First-principles data

- LaZrN2 in R-3m, +1.5% biaxial strain in the (0001) plane: SG4 volume 14.5 Å³/atom
- CaCoNiSi₂ in I-4m2, tetragonal, lattice parameters set to CaCoNiGe₂ values: HSE06 hybrid DFT calculated band gap 0.00 eV